- a-SiO2 (4.1 OH/nm²), pentakis(dimethylamido)tantalum adsorbed on a full inhibitor layer of (dimethylamino)trimethylsilane (bound by SiMe3(NMe2) + H* → SiC3H9* + C2H7N; 2.8 per nm²), less one molecule per cell,, 10 Pa gas pressure, 1.45 nm² cell: transition-state theory on r2SCAN+rVV10 (remark: not checked against measurements; one patch of a glass that a learned potential made; the slab has a lower form; with estimated vibrations) log10 of the equilibrium fractional coverage of the molecular (non-dissociated) precursor state at 250 °C, ignoring its reactions -9.9
- 180° ferroelectric domain wall lying in the (11-20) plane of wurtzite Al0.833Sc0.083Y0.083N, armchair IDB, one random alloy configuration, 240 sites: PBEsol on r2SCAN+rVV10 geometries (remark: not checked against measurements) EDW 236 mJ/m², average barrier to domain-wall displacement by one step with the wall constrained to stay planar 212 mJ/m²
- C + Ag system (two neutral atoms in free space), lowest-lying state found, measured from the free-atom dissociation limit: scalar-relativistic ωB97M-V (remark: not checked against measurements) two-body interaction energy at 1 Å separation 37.59 eV, two-body interaction energy at 1.1 Å separation 22.68 eV, two-body interaction energy at 1.2 Å separation 13.51 eV, two-body interaction energy at 1.3 Å separation 7.685 eV, two-body interaction energy at 1.4 Å separation 3.993 eV, two-body interaction energy at 1.5 Å separation 1.650 eV
- gas-phase dissociation WPhCl5⁺ → WCl5⁺ + Ph: ωB97M-V//ωB97X-D3(BJ) (remark: not checked against measurements) dissociation energy at 0 K 1.43 eV
- the aqueous cleavage of the Si-C bond of Si(OH)3-CH2SiH3 (a cluster model of SiC or SiCO) by HF, 3 further explicit waters, etchant at 1 mol/L, dissociative path: r2SCAN-D4/SMD//B3LYP-D4 (remark: this method missed its lab check; no saddle was found, so a constrained structure stands in for it) ΔG‡(TS3) relative to separated reactants (Si–F formation + 3 H transfers, 25 °C) 127.6 kJ mol⁻¹
- Pca2₁ HfO2 with La on 3.12% and Ta on 3.12% of the cation sites, unstressed, disorder represented by a single Hf30LaTaO64 quasirandom cell: HSE06 tr(ε^S)/3 (static, relative) 21.8, clamped static relative permittivity along a (long axis) 19.1, strain-clamped static dielectric constant εbb 23.8, εc at fixed strain (static, polar axis) 22.5
- oxidative addition reaction Ni(PF3)3 + SiH4 → NiH(SiH3)(PF3)3 in the gas phase: ωB97X-D3(BJ) transition-state entropy at 298 K and 1 bar (relative to the separated reactants, triplet path) -124.4 J/(mol K), zero-point contribution to the transition-state enthalpy (relative to the separated reactants, triplet path) -2.3 kJ/mol
- interstitial P in amorphous WN, starting positions at the largest voids, after relaxation, mean over sites: r²SCAN (remark: a learned potential made the glass) net Bader charge on P in the relaxed resting position -0.11 e, P Bader volume at the local minimum 14.6 Å³, m_P at the local minimum 0.0 μ_B, separation of the phosphorus atom from its closest neighbor in the relaxed state 2.05 Å
- process CF3CH2OH(g) + e⁻ → OCH2CF3⁺(g, rearranged) + H(g) + 2e⁻, parent molecule: 2,2,2-trifluoroethanol: r2SCAN-D4//ωB97X-D3(BJ) reaction threshold energy from thermochemistry at 0 K 12.22 eV
- clean Cu(100), surface Cu atom (bonded to 8 Cu, and to C of the adsorbate; 0.1 Å above the adsorbate-free surface's top heavy atom) beside intact adsorbed pyridine, coverage = 0.99/nm2: r2SCAN on r2SCAN+rVV10 geometries ground-state partial charge on Cu from Bader analysis 0.09 e, Bader atomic charge q(Cu) in the core-hole final state, hole charge counted 0.56 e
- tantalum carbide (TaC) (Fm-3m), glide on (111) with slip vector 1/2[1-10]: r²SCAN (remark: not checked against measurements) unstable stacking-fault energy, also relaxed sideways 1651 mJ/m², normalised shear displacement at the peak of the γ-line, relaxed laterally and along the normal 0.27
- Te + Ta system (two neutral atoms in free space), lowest-lying state found, measured from the free-atom dissociation limit: scalar-relativistic r2SCAN (remark: not checked against measurements; lacks spin-orbit coupling, which matters here) two-body interaction energy at 1.8 Å separation 7.285 eV, two-body interaction energy at 2 Å separation -0.093 eV, two-body interaction energy at 2.2 Å separation -3.155 eV